Computed values

When Pt3V2 (space group Cmcm, #63) (at the lattice parameters of V2Ni3) is calculated with PBEsol, the density of states within about 0.2 eV of the Fermi level is 0.671 states/eV per atom, the shear modulus (Hill average) is 252.2 GPa, the Young's modulus (Hill average) is 673.4 GPa, the Poisson's ratio (Hill average) is 0.335, the longitudinal speed of sound in a polycrystal is 7.099 km/s and the transverse speed of sound in a polycrystal is 3.534 km/s.
When CoVBaP2 (space group I-4m2, #119) is calculated with HSE06 (remark: doubtful), the density of states within about 0.2 eV of the Fermi level is 0.176 states/eV per atom and the largest spin moment on one atom is 1.915 μB.
We ran HISS on GeV2C2Sn (space group I-4m2, #119) and found that its density of states within about 0.2 eV of the Fermi level is 0.180 states/eV per atom, its spin polarisation near the Fermi level is 49.69 % and its largest spin moment on one atom is 1.659 μB.
We ran r2SCAN on Zn2In2GaGe (space group P1) (+1.6% biaxial strain in the (001) plane) and found that its density of states within about 0.2 eV of the Fermi level is 0.320 states/eV per atom, its energy relative to the unstrained cell is 3.394 meV/atom and its mean in-plane stress, positive in tension is 1.657 GPa.
We ran r²SCAN+D3(BJ) on Si2C3 (space group Imma) (remark: doubtful: the k-mesh, or the interpolation on it, may be too coarse) and found that its density of states within about 0.2 eV of the Fermi level is 0.195 states/eV per atom.
When Ni5SnS2 (space group I4/mmm) (on the lattice of Ni5GeS2) is calculated with rev-vdW-DF2, the density of states within about 0.2 eV of the Fermi level is 0.575 states/eV per atom.
When La3Pt3InGaSn (space group Pm) (-4.5% biaxial strain in the (100) plane, other dimensions held) is calculated with r2SCAN, the density of states within about 0.2 eV of the Fermi level is 0.526 states/eV per atom, the energy relative to the unstrained cell is 77.26 meV/atom and the mean in-plane stress, positive in tension is -13.33 GPa.
When Ta3Zr3Si4 (space group Amm2, #38) is calculated with r2SCAN, the density of states within about 0.2 eV of the Fermi level is 0.294 states/eV per atom.